Computed values

Task: estimate the PBEsol ΔSCF on r²SCAN+rVV10 geometries result for a Cl atom (bonded to B; accepting an H bond from O; one of 3 alike) of intact adsorbed BCl3 on AlN (10-10) face with all top aluminum sites singly occupied by OH and all top nitrogen sites singly occupied by hydrogen (surface coverage 1.08 nm⁻²) (remark: not checked against measurements; the surface is metastable, as it has a lower form; a bond of the surface opens).
Answer: Cl 2p3/2 BE shift (reference: Cl attached to B in BCl3 vapor) -3.50 eV

Task: estimate the HSE06 ΔSCF on r²SCAN+rVV10 geometries result for a Cl atom (bonded to Hf; one of 3 alike) of intact adsorbed HfCl4 on a-HfO2 (6.7 F/nm²) (surface coverage 0.84 nm⁻²) (remark: not checked against measurements; one small patch, and a learned potential made the glass; the surface is metastable, as it has a lower form; a bond of the surface opens).
Answer: Cl 2p3/2 BE shift (reference: Cl attached to Hf in HfCl4 vapor) -2.04 eV

Q: What does HSE06 ΔSCF on r²SCAN+rVV10 geometries give for a Cl atom (bonded to Al, and to Zr of the surface; one of 2 alike) of intact adsorbed AlCl3 on clean m-ZrO2(-111) (surface coverage 0.75 nm⁻²) (remark: not checked against measurements; at best metastable, as a reacted form is lower)?
A: The Cl 2p3/2 BE shift (reference: Cl attached to Al in AlCl3 vapor) is -2.06 eV.